compound; space group; system; theory; remark; result
Nb₃TaAsP₃; No. 8; -; HSE03; -; "density of states within about 0.4 eV of the Fermi level 0.165 states/eV per atom; energy of mixing from Nb4AsP3 and Ta4AsP3 in the Cm structure -0.147 meV/atom"
In₂Al₅As₄Bi₃; No. 160; lattice fixed to that of In₂Al₅As₄Sb₃; r2SCAN meta-GGA; -; density of states within about 0.4 eV of the Fermi level 0.070 states/eV per atom
Ti₂TaSi₃C₆; No. 156; -; HSE06 hybrid DFT; doubtful: the average over energy may be far from the value at the Fermi level itself, and can even change the other way; density of states within about 0.4 eV of the Fermi level 0.224 states/eV per atom
Zr₂Sc₈CdMg; No. 139; -; vdW-DF2; -; "density of states within about 0.4 eV of the Fermi level 1.541 states/eV per atom; energy of mixing from MgSc4Zr and CdSc4Zr in the P4/mmm structure -5.329 meV/atom"
La₆AsP₃Se₂; No. 5; (100) in-plane biaxial strain of +2.4%, no out-of-plane cell relaxation; HISS+SOC; -; "density of states within about 0.4 eV of the Fermi level 0.280 states/eV per atom; energy relative to the unstrained cell 17.25 meV/atom; mean in-plane stress, positive in tension 3.900 GPa"
half-Heusler CuMgSb; -; -; r2SCAN meta-GGA; -; density of states within about 0.4 eV of the Fermi level 0.095 states/eV per atom
CoSiP₂; No. 5; -; r2SCAN meta-GGA; -; "density of states within about 0.4 eV of the Fermi level 0.475 states/eV per atom; highest zone-centre vibration of the computed cell 528.3 cm⁻¹"
TiSi₄TaC₆; No. 156; (10-10) in-plane biaxial strain of +2.4%, no out-of-plane cell relaxation; DFT-LDA; doubtful: the average over energy may be far from the value at the Fermi level itself, and can even change the other way; density of states within about 0.4 eV of the Fermi level 0.191 states/eV per atom
Ti3MoCuNi; I4/mmm; -1% biaxial strain in the (110) plane; r²SCAN+rVV10; -; "density of states within about 0.4 eV of the Fermi level 1.028 states/eV per atom; energy relative to the unstrained cell 1.778 meV/atom; mean in-plane stress, positive in tension -1.929 GPa"
WCo₂Si₂; No. 69; -; DFT (PBEsol); -; density of states within about 0.4 eV of the Fermi level 0.725 states/eV per atom
Al₃Zr; No. 166; -; MS-B86bl; -; density of states within about 0.4 eV of the Fermi level 0.415 states/eV per atom
Ag₂Cu₂Ni; No. 8; -; DFT (PBEsol); -; "density of states within about 0.4 eV of the Fermi level 0.545 states/eV per atom; shear modulus (Hill average) 40.46 GPa; Young's modulus (Hill average) 111.6 GPa; highest zone-centre vibration of the computed cell 220.1 cm⁻¹; energy of mixing from NiCu4 and NiAg4 in the I4/m structure 74.29 meV/atom; Poisson's ratio (Hill average) 0.379"
Nb₂W₂S₄TeSe₃; No. 6; -; DFT-LDA; -; density of states within about 0.4 eV of the Fermi level 0.388 states/eV per atom
SnLa₃O₂; No. 69; -; DFT-LDA; -; density of states within about 0.4 eV of the Fermi level 0.467 states/eV per atom
W3TaSe4Te4; Pmm2; -; r²SCAN+rVV10; -; density of states within about 0.4 eV of the Fermi level 0.244 states/eV per atom
Al₈NiTi₂; No. 123; -; HSE06 hybrid DFT; -; "density of states within about 0.4 eV of the Fermi level 0.364 states/eV per atom; shear modulus (Hill average) 67.78 GPa; Young's modulus (Hill average) 170.5 GPa; elastic constant C11 222.0 GPa; elastic constant C12 46.16 GPa; elastic constant C13 82.94 GPa"